Calculated properties

compound	system	method	remark	distance of closest approach (at 1000 eV) [Å]	distance of closest approach (at 3000 eV) [Å]
pair of neutral Li and Cu atoms in vacuum	lowest state found, head-on (180° c.m. scattering), c.m. energies	scalar-relativistic LDA	not checked against measurements	0.2632	0.1553